Simulation summary

| Crystal | Symmetry | System | Functional | Remark | Result | expt. |
|---|---|---|---|---|---|---|
| C15 TiCo$_2$ | Fd$\bar{3}$m, No. 227 | Al at the Ti position ($\mathrm{Al_{Ti}}$), 1-in-8 replacement | r2SCAN | - | lattice parameter along the a axis 6.568 Å; avg. dopant–NN distance (16 neighbors) 2.743 Å; relative change in mean atomic volume -0.468 % | - |
| Pt$_2$ZnGe$_2$ | - | (11$\bar{2}$0)-oriented film, ~9 Å thick, indexed on the ordered crystal's axes | PBEsol | - | lattice parameter along the a axis 5.165 Å; lattice parameter b 7.463 Å; average nearest-neighbor distance 2.534 Å; vertical height h between the lowest and highest atoms 6.630 Å | - |
| Bi3AsTe3 | P21/m | - | PBEsol | - | lattice parameter along the a axis 8.647 Å; lattice parameter b 4.313 Å; cell parameter along the c axis 12.24 Å; ρ$_{calc}$ 7.894 g cm⁻³; average nearest-neighbor distance 2.962 Å; lattice parameter β (conventional cell) 90.34 ° | - |
| HfNb$_4$MoN$_6$ | R3, No. 146 | W at the Hf position ($\mathrm{W_{Hf}}$), 1-in-4 replacement | r2SCAN | - | lattice parameter along the a axis 5.131 Å; cell parameter along the c axis 16.78 Å; avg. dopant–NN distance (6 neighbors) 2.150 Å; relative change in mean atomic volume -0.525 % | - |
| InAl$_2$NP$_2$ | I$\bar{4}$m2, No. 119 | Se at the N position ($\mathrm{Se_{N}}$), 1-in-5 replacement | r2SCAN | - | lattice parameter along the a axis 3.786 Å; cell parameter along the c axis 15.79 Å; avg. dopant–NN distance (4 neighbors) 2.582 Å; relative change in mean atomic volume 5.860 % | - |
| orthorhombic LaTiO$_3$ | Pnma, No. 62 | Bi at the Ti position ($\mathrm{Bi_{Ti}}$), 1-in-8 replacement | r2SCAN | - | lattice parameter along the a axis 5.714 Å; lattice parameter b 7.992 Å; cell parameter along the c axis 5.631 Å; avg. dopant–NN distance (6 neighbors) 2.274 Å; relative change in mean atomic volume 4.655 % | - |
| cubic TiAl$_3$ | - | Co at the Ti position ($\mathrm{Co_{Ti}}$), 1-in-8 replacement | r2SCAN | - | lattice parameter along the a axis 3.946 Å; avg. dopant–NN distance (12 neighbors) 2.803 Å; relative change in mean atomic volume -0.756 % | - |
| TiCo$_4$Au | F$\bar{4}$3m, No. 216 | Pt at the Au position ($\mathrm{Pt_{Au}}$), 1-in-4 replacement | r2SCAN | doubtful | lattice parameter along the a axis 6.712 Å; avg. dopant–NN distance (16 neighbors) 2.792 Å; relative change in mean atomic volume -0.754 % | - |
| Cs$_3$ReO$_4$ | Imm2, No. 44 | As at the O position ($\mathrm{As_{O}}$) (5-fold site), x_As = 6.25% | PBEsol | - | lattice parameter along the a axis 6.528 Å; lattice parameter b 9.528 Å; cell parameter along the c axis 6.723 Å; mean nearest-neighbor distance d$_{NN}$ of the dopant site 2.323 Å; relative change in mean atomic volume 7.782 % | - |
| MnSbS$_2$Cl | Pnma, No. 62 | Te at the S position ($\mathrm{Te_{S}}$) (5-fold site), 1-in-16 replacement | r2SCAN | not the ground state | lattice parameter along the a axis 9.589 Å; lattice parameter b 3.830 Å; cell parameter along the c axis 12.53 Å; avg. dopant–NN distance (5 neighbors) 2.956 Å; relative change in mean atomic volume 2.224 % | - |
| Sc$_3$P$_2$ | Pnma, No. 62 | As at the P position ($\mathrm{As_{P}}$) (8-fold site), x_As = 6.25% | r2SCAN | - | lattice parameter along the a axis 6.959 Å; lattice parameter b 3.782 Å; cell parameter along the c axis 14.44 Å; avg. dopant–NN distance (8 neighbors) 2.804 Å; relative change in mean atomic volume 0.519 % | - |
| ordered Zr$_{0.5}$Ti$_{0.5}$Se$_{1.5}$Te$_{0.5}$ | P3m1, No. 156 | Hf at the Ti position ($\mathrm{Hf_{Ti}}$), 1-in-4 replacement | r2SCAN+D3(BJ) | - | lattice parameter along the a axis 3.747 Å; cell parameter along the c axis 12.59 Å; avg. dopant–NN distance (6 neighbors) 2.748 Å; relative change in mean atomic volume 1.666 % | - |
| Ca$_2$Nb$_2$O$_7$ | C2/m, No. 12 | In at the Ca position ($\mathrm{In_{Ca}}$), 1-in-6 replacement | r2SCAN | - | lattice parameter along the a axis 6.758 Å; lattice parameter b 9.586 Å; cell parameter along the c axis 5.471 Å; avg. dopant–NN distance (6 neighbors) 2.247 Å; relative change in mean atomic volume -1.035 % | - |
| Pt$_2$In$_3$ | P$\bar{3}$m1, No. 164 | - | r2SCAN | - | lattice parameter along the a axis 4.562 Å; cell parameter along the c axis 5.581 Å | a = 4.53, c = 5.51 Å (D5_13) |
| NbWIr$_2$ | Pmmm, No. 47 | - | r2SCAN | - | lattice parameter along the a axis 2.801 Å; lattice parameter b 3.907 Å; cell parameter along the c axis 5.607 Å | - |
| CaRhIrSn$_2$ | P4/nmm, No. 129 | In at the Sn position ($\mathrm{In_{Sn}}$) (5-fold site), x_In = 12.5% | r2SCAN | - | lattice parameter along the a axis 4.483 Å; cell parameter along the c axis 10.75 Å; avg. dopant–NN distance (5 neighbors) 2.645 Å; relative change in mean atomic volume 0.327 % | - |
| Ti$_3$Se$_4$ | P6$_3$/m, No. 176 | Ir at the Ti position ($\mathrm{Ir_{Ti}}$), 1-in-12 replacement | r2SCAN | - | lattice parameter along the a axis 9.880 Å; cell parameter along the c axis 3.594 Å; avg. dopant–NN distance (6 neighbors) 2.609 Å; relative change in mean atomic volume -0.246 % | - |
| KGa$_3$ | F222, No. 22 | - | PBEsol | - | lattice parameter along the a axis 8.812 Å; lattice parameter b 8.813 Å; cell parameter along the c axis 14.62 Å | - |
| RbPS$_3$ | Immm, No. 71 | Sb at the P position ($\mathrm{Sb_{P}}$), 1-in-8 replacement | r2SCAN | - | lattice parameter along the a axis 7.076 Å; lattice parameter b 8.640 Å; cell parameter along the c axis 9.444 Å; avg. dopant–NN distance (4 neighbors) 2.348 Å; relative change in mean atomic volume 1.901 % | - |
| YSc$_4$N$_5$ | R$\bar{3}$m, No. 166 | O at the N position ($\mathrm{O_{N}}$) (site 1 of 3), 1-in-15 replacement | r2SCAN | - | lattice parameter along the a axis 3.240 Å; cell parameter along the c axis 39.72 Å; avg. dopant–NN distance (6 neighbors) 2.361 Å; relative change in mean atomic volume -0.407 % | - |
| beta-GaS | P63/mmc | Pd substituting for Ga, 1 in 16 | r2SCAN+D3(BJ) | - | lattice parameter along the a axis 3.605 Å; cell parameter along the c axis 15.15 Å; avg. dopant–NN distance (4 neighbors) 2.345 Å; relative change in mean atomic volume -0.481 % | - |
| Hf4Ir3Zn | I4/mmm | - | r2SCAN | - | lattice parameter along the a axis 4.634 Å; cell parameter along the c axis 13.28 Å | - |
| TiNbAl$_2$ | I$\bar{4}$m2, No. 119 | Hg at the Al position ($\mathrm{Hg_{Al}}$) (site 1 of 2), 1-in-18 replacement | r2SCAN | - | lattice parameter along the a axis 3.880 Å; cell parameter along the c axis 8.805 Å; avg. dopant–NN distance (12 neighbors) 2.910 Å; relative change in mean atomic volume 0.745 % | - |
| OsCd$_2$C$_6$N$_6$ | P$\bar{3}$1m, No. 162 | O at the N position ($\mathrm{O_{N}}$), 1-in-18 replacement | r2SCAN | - | lattice parameter along the a axis 6.401 Å; cell parameter along the c axis 6.582 Å; mean nearest-neighbor distance d$_{NN}$ of the dopant site 1.164 Å; relative change in mean atomic volume 0.739 % | - |
| HfNbTi$_3$C$_5$ | R3m, No. 160 | W at the Ti position ($\mathrm{W_{Ti}}$) (site 3 of 3), 1-in-12 replacement | r2SCAN | - | lattice parameter along the a axis 3.134 Å; cell parameter along the c axis 38.23 Å; avg. dopant–NN distance (6 neighbors) 2.179 Å; relative change in mean atomic volume -0.062 % | - |
| ScCu5 | F-43m | Mg substituting for Sc, 12.5% Mg | r2SCAN | - | lattice parameter along the a axis 6.812 Å; avg. dopant–NN distance (16 neighbors) 2.847 Å; relative change in mean atomic volume -0.102 % | - |
| ordered W$_{0.6}$Mo$_{0.4}$Si$_2$ | I4/mmm, No. 139 | As at the Si position ($\mathrm{As_{Si}}$) (site 3 of 5), x_As = 10% | r2SCAN | - | lattice parameter along the a axis 3.220 Å; cell parameter along the c axis 39.43 Å; avg. dopant–NN distance (10 neighbors) 2.687 Å; relative change in mean atomic volume 1.736 % | - |
| ordered Hf$_{0.75}$Zr$_{0.25}$S$_{1.5}$Se$_{0.5}$ | Pm, No. 6 | - | r2SCAN+D3(BJ) | - | lattice parameter along the a axis 6.350 Å; lattice parameter b 3.670 Å; cell parameter along the c axis 11.94 Å | - |
| NbCoNiAl | F-43m | - | PBEsol | - | lattice parameter along the a axis 5.907 Å | - |
| ordered In$_{0.375}$Ga$_{0.625}$P$_{0.25}$As$_{0.75}$ | P1, No. 1 | - | r2SCAN | - | lattice parameter along the a axis 4.078 Å; lattice parameter b 9.158 Å; cell parameter along the c axis 10.82 Å | - |
| TiNb2As | I-4 | - | r2SCAN | - | lattice parameter along the a axis 10.28 Å; cell parameter along the c axis 5.150 Å; ρ$_{calc}$ 7.528 g cm⁻³; average nearest-neighbor distance 2.602 Å; minimum distance between any two atoms 2.594 Å | - |
| ScHf5C6 | C2/m | Zr substituting for Hf (site 1 of 3), 1 in 20 | r2SCAN | - | lattice parameter along the a axis 5.692 Å; lattice parameter b 9.853 Å; cell parameter along the c axis 5.691 Å; avg. dopant–NN distance (6 neighbors) 2.332 Å; relative change in mean atomic volume 0.197 % | - |